TlCuFe2Se4 (space group P4122) by r2SCAN+rVV10 → magnetization M 0.00 μB per atom
Sr2CdZrO5 (space group Ima2, no. 46) by r2SCAN meta-GGA → magnetization M 0.00 μB per atom
Cd2AsP3 (space group Pc, no. 7) by r2SCAN+rVV10 → magnetization M 0.00 μB per atom
AgBO2 (space group I-42d) by r2SCAN meta-GGA → magnetization M 0.00 μB per atom
KNbF6 (space group F-43m, no. 216) by PBE0 → magnetization M 0.00 μB per atom
Mn6Ru2Cu (space group I4/mmm, no. 139) by DFT (PBE) → magnetization M 0.00 μB per atom
PaNiC2 (space group P4/nmm) by r2SCAN meta-GGA → magnetization M 0.00 μB per atom
PbNbS3 (space group Pc, no. 7) by r2SCAN meta-GGA → magnetization M 0.00 μB per atom
Li2WS4 (space group I-42m, no. 121) by r2SCAN meta-GGA → magnetization M 0.00 μB per atom
BaHgO2 (space group P63/mmc, no. 194) by r2SCANh → magnetization M 0.00 μB per atom
PbSnAs2 (space group P3m1, no. 156) by r2SCAN meta-GGA → magnetization M 0.00 μB per atom
GdGa2 (space group P42/mmc, no. 131) by r2SCAN meta-GGA → magnetization M 0.02 μB per atom